{"compound": "gas-phase electron-impact dissociative ionization PtH₂ + e⁻ → H⁺ + PtH + 2e⁻", "method": "PBE0-D3(BJ)//ωB97X-D3(BJ)", "remark": "not checked against measurements; includes a large, rough spin-orbit shift", "thermochemical threshold energy at 0 K [eV]": 16.56}
{"compound": "single gas-phase pair of neutral Li and Na atoms", "system": "lowest state found, positive when the dipole vector (− to +) points toward Na", "method": "scalar-relativistic r2SCAN", "dipole moment (0.25 Å apart) [D]": -0.68, "dipole moment (0.3 Å apart) [D]": -0.74, "dipole moment (0.35 Å apart) [D]": -0.66, "dipole moment (0.4 Å apart) [D]": -0.39, "dipole moment (0.45 Å apart) [D]": -1.84, "dipole moment (0.5 Å apart) [D]": -0.59}
{"compound": "reduced-density amorphous InGaZnO₄ (ρ = 5.53 g cm⁻³)", "system": "O atom (bonded to 1 In and 2 Ga; 3.18 Å from the defect) at an O vacancy (charge +2; the missing O was bonded to 2 In, 1 Ga and 1 Zn; nearest metals Zn at 2.2 Å, In at 2.5 Å, In at 2.6 Å, Ga at 3.0 Å and Ga at 3.3 Å)", "method": "DFT-r2SCAN", "remark": "not checked against measurements; a learned potential made the glass; includes a lasting rearrangement of the glass; without the cell's charged background, about 0.2 eV higher per unit of positive charge; with the core hole its sign may differ", "initial-state O 1s binding-energy shift (relative to its element's mean in the defect-free film) [eV]": 0.57, "initial-state O 1s binding-energy shift (relative to the same atom without the defect) [eV]": -0.27}
{"compound": "elementary step *SiI₃N(C(CH₃)(NCH(CH₃)₂))(CH(CH₃)₂) → *iPr-amd + *SiI₃ on δ-Ni₂Si(100) (Ni-terminated, axes b < a < c)", "system": "iPr-amd: N,N'-diisopropylacetamidinate", "method": "rev-vdW-DF2", "remark": "this method missed its lab check; the path may rise further; only an estimate, as no saddle converged; further bonds break past the saddle", "energy of the transition state relative to the gas-phase reactant [eV]": -1.89}
{"compound": "P21/c HfO₂ with 6.25% of the cations replaced by Ni, charge-balanced by O vacancies at 3.12% site concentration", "system": "cell and ions relaxed to zero stress, single Hf₃₀Ni₂O₆₂ SQS cell", "method": "r2SCAN+rVV10", "remark": "not checked against measurements", "energy relative to the polar Pca21 phase [meV per formula unit]": -46.4}
{"compound": "a-SiO₂ slab with 4.1 surface OH per nm²", "system": "reaction O-[C3H9Si]* + HfCpCl3 → O-Hf(C5H5)Cl2* + [C3H9Si]Cl (HfCpCl3 = trichloro(cyclopentadienyl)hafnium) at a full inhibitor layer of (dimethylamino)trimethylsilane (bound by SiMe3(NMe2) + H* → SiC3H9* + C2H7N; 2.8 per nm²), less one molecule per cell,, lateral cell area 1.45 nm², under 10 Pa of gas", "method": "transition-state theory on r2SCAN+rVV10", "remark": "not checked against measurements; one patch of a glass that a learned potential made; the slab has a lower form; with estimated vibrations", "log10 of the prefactor of the reaction from the adsorbed state in s⁻¹ (250 °C)": 12.0, "log10 of the rate constant of the reaction from the adsorbed state in s⁻¹ (250 °C)": -5.6}
{"compound": "interstitially dissolved O at the 61.9° Σ17 asymmetric boundary between (1 5̄ 5) and (7̄ 1̄ 1) grain faces in bcc Mo", "system": "MLFF-screened site, rank 13 out of 60 counting from the most stable, areal solute concentration 0.71 atoms/nm²", "method": "DFT-PBEsol", "remark": "not checked against measurements", "segregation energy from its most stable site in bulk Mo (negative if bound) [eV]": -2.22}
{"compound": "gaseous Cr(CO)6", "system": "name: hexacarbonylchromium", "method": "B2GP-PLYP-D3(BJ)//ωB97X-D3(BJ)", "vertical ionization energy [eV]": 9.35}